r2SCAN with a full core hole gives the O atom (of those within 4 Å) whose 1s level changes most at an O vacancy (charge +2) in amorphous InGaZnO4 (cooled at 3 K/ps) (remark: such values missed their lab check; a learned potential made the glass; some sites aren't minima in HSE06; some sites include a lasting rearrangement of the glass) a photon energy at which the O K-edge absorption cross-section rises to 0.25 Mb (mean of 16 sites, 1 eV broadening, calibrated on the experimental ZnO peak) of 531.85 eV, a lower end of the range of oxygen K-edge onsets across 16 sites (defined at 0.25 Mb, 1 eV spectral broadening, energy axis calibrated with the measured ZnO peak) of 530.76 eV, an upper end of the range of oxygen K-edge onsets across 16 sites (defined at 0.25 Mb, 1 eV spectral broadening, energy axis calibrated with the measured ZnO peak) of 532.54 eV, a SD (1σ) of the O K-edge XANES onset energy over 16 sites of 0.56 eV, an O K-edge XAS centroid (528–548 eV, 1 eV broadening, calibrated to the measured ZnO peak, averaged over 16 sites) of 538.45 eV and a center of gravity of the O K-edge absorption spectrum between 528 and 548 eV (broadened by 1 eV, calibrated against the measured peak of ZnO, lowest of 16 sites) of 537.81 eV.